Computed values

Compound  Space group  Case  Theory  Remark  r2SCAN activation energy for CH₄ dissociation from the gas phase [eV]  E_TS(CH₄ dissociation, r²SCAN) [eV]  Energy of dissociatively adsorbed CH₄ with adjacent fragments, using the r²SCAN functional [eV]
Mg9Sn5  P63/m  (11-23) surface  r²SCAN  on (11−23), C next to Mg, H to Sn  1.553  1.55  0.89